When the reaction O-H* + ZrCl4 → O-ZrCl3* + HCl (first ligand exchange) on hydroxylated m-HfO2(-111), OH_t = 2.3 nm⁻² and OH_br = 2.3 nm⁻² (t = terminal, br = bridging) (A = 1.31 nm² per surface cell) is calculated with r2SCAN+rVV10, the Zr–O distance for the bond formed in the reaction, in the product is 2.00 Å.
We ran r2SCAN+rVV10 on the reaction O-H* + O-Zr(NEt2)3* → (O)2Zr(NEt2)2* + HNEt2 (later ligand exchange; following O-H* + Zr(NEt2)4 → O-Zr(NEt2)3* + HNEt2; the grafted Zr is bonded to one O of the surface) on SiO2 (amorphous, OH coverage 4.1 nm⁻²) (in-plane supercell area of 1.45 nm²) (remark: may be largely strain; one patch of a glass that a learned potential made) and found that its final length of the Zr-O bond formed in the reaction is 2.04 Å.